Computed values

amorphous SiO2 surface with 4.1 OH groups per nm², band of the C-H stretch of CH bonded to two C and Hf (5 modes per cell) at the reacting site before the step O-H* + O-Hf(C5H5)(NMe2)2* → (O)2Hf(C5H5)(NMe2)* + HNMe2 (earlier: HfCp(NMe2)3 binds at O-H and loses NMe2 as HNMe2), simulation cell of 1.5 nm² by PBEsol (remark: one small patch, and a learned potential made the glass) => mean length of the bonds involved in the stretch 1.091 Å